Crystal  System  Method  Remark  Result
5-atom niobium cluster on the (111) surface of platinum  most stable configuration found, no reaction with the surface  RPBE  the same calculation in r2SCAN+rVV10 missed its lab check  binding energy per atom against isolated adatoms (positive if bound) -0.47 eV; energy to detach one atom as an isolated adatom -0.50 eV; energy per atom relative to the bulk metal 0.33 eV; binding energy per atom against free atoms (positive if bound) 6.06 eV; energy to split into adsorbed clusters of 3 and 2 atoms 0.02 eV
Re_6/AlN(10-10) (clean surface)  most stable configuration found, no reaction with the surface  PBEsol  the same calculation in r2SCAN+rVV10 missed its lab check; a larger cell may hold a lower, longer shape; the flat form isn't level  binding energy per atom against isolated adatoms (positive if bound) 2.91 eV; energy to detach one atom as an isolated adatom 4.47 eV; energy per atom relative to the bulk metal 2.47 eV; binding energy per atom against free atoms (positive if bound) 6.32 eV; energy to split into adsorbed clusters of 4 and 2 atoms 4.30 eV; energy to split into adsorbed clusters of 3 and 3 atoms 5.15 eV